formula; space group; system; functional; remark; result
IrMo3Ta4; #47; V_Mo^{0} (8-fold site), 32-atom host supercell, chemical potentials taken from the elemental phases; HSE06; doubtful: it includes the strain energy of another functional's geometry; formation energy 3.64 eV
FeNbP(010) surface; #62; 3.6 Å slab; PBEsol+DMFT; -; "largest long-lived d-shell local moment in the paramagnetic state 0.679 μB; maximum instantaneous local moment of a d shell 1.871 μB; QP mass enhancement 1.646"
Br2CaHg(11-20) surface; #166; 18.7 Å slab; HSE12s+SOC; doubtful: the result may owe much to the strain of another method's geometry; calculated energy band gap 1.73 eV
CaWO4; P2/c; (010) surface, 5.8 Å film; revTPSS; doubtful: it includes the strain energy of another functional's geometry; surface energy σ 0.32 J/m^2